Simulation summary

When the point defect Ti(Hf)× (site 2 of 2) in monoclinic TiZrHf2O8 (No. 6) (24-site supercell) is calculated with DFT-PBEsol, the average outward breathing displacement of the defect's nearest neighbours is -0.042 Å and the maximum change in position of a host atom is 0.144 Å.

When the point defect V(Sb)× (next to 1 Al and 3 Ga) in rhombohedral AlGaSb2 (No. 160) (28-site supercell) is calculated with DFT (LDA), the average outward breathing displacement of the defect's nearest neighbours is -0.409 Å and the maximum change in position of a host atom is 0.737 Å.